DFT results

LDA on r2SCAN+rVV10 geometries predicts that a slab model of the orthorhombic Pca21 HfO$_2$ (101) surface (free-standing, 8 cation layers) (polar axis c, with 3 HCl taken up on each face per 36 Å² cell) (remark: not checked against measurements; includes the effect of the field from its faces' net charge; it may have no barrier to the lower form; only metastable) has a surface excess energy per unit area relative to the parent crystal and gaseous HCl at 0 K, averaged over both sides of -0.140 J/m² and a formation energy relative to monoclinic P21/c bulk and gas-phase HCl at 0 K of 8.9 meV per cation.
LDA on r2SCAN+rVV10 geometries gives a free-standing (110) slab of tetragonal (P42/nmc) Hf$_{0.5}$Zr$_{0.5}$O$_2$ with 6 cation layers (indexed on a 3.6 × 3.6 × 5.2 Å cell, Hf and Zr in alternate planes, with 1 × (O replaced by 2 Cl) on each face per 26 Å² cell) (remark: not checked against measurements; the film left that phase as it relaxed, and what it became depends on the search) a slab excess energy over the bulk crystal and isolated HCl and H$_2$O at 0 K, divided by the combined area of both faces of 0.781 J/m², a relative energy ΔE with the bulk m-phase (P21/c) and isolated HCl and H$_2$O at 0 K as reference states of 297.6 meV per cation and an absolute value of the vacuum-level discontinuity across the film of 0.10 eV.
LDA on r2SCAN+rVV10 geometries gives a freestanding (0001)-oriented film of wurtzite GaN (P63mc, 6 cation layers thick) (2×2 cell, with 4 × (OH⁻ added on the positive face and H⁺ added on the negative face) per 35 Å² cell) (remark: not checked against measurements; the relaxation didn't fully converge; unsure, as the film's gap is nearly or fully closed in r2SCAN+rVV10; includes the effect of the field from its faces' net charge) a surface excess energy per unit area relative to the parent crystal and gaseous H$_2$O at 0 K, averaged over both sides of 0.032 J/m², a 0 K formation energy E$_{form}$ relative to wurtzite bulk (P63mc) and H$_2$O(g) of 5.8 meV per cation and an energy of reaction of the pristine film with H$_2$O, per charge pair formed on its faces (negative if exothermic) of -3.498 eV.
one-shot HSE06 on r2SCAN+rVV10 orbitals and geometries gives a slab model of the orthorhombic Pca21 ZrO$_2$ (101) surface (free-standing, 8 cation layers) (polar axis c, with 5 H2O taken up on each face per 37 Å² cell) (remark: not checked against measurements; includes the effect of the field from its faces' net charge; it may have no barrier to the lower form; only metastable) a surface excess energy per unit area relative to the parent crystal and gaseous H$_2$O at 0 K, averaged over both sides of -0.458 J/m² and a formation energy relative to monoclinic P21/c bulk and gas-phase H$_2$O at 0 K of -70.1 meV per cation.
r2SCAN+rVV10 predicts that an unsupported (001) nanosheet of 2 cation layers taken from the Pbcn polymorph of TiO$_2$ (isostructural with α-PbO$_2$) (indexed on a 4.5 × 5.5 × 4.9 Å cell, bare) (remark: not checked against measurements; the film left that phase as it relaxed, and what it became depends on the search) has a surface excess energy per unit area relative to the parent crystal, averaged over both sides of 1.168 J/m².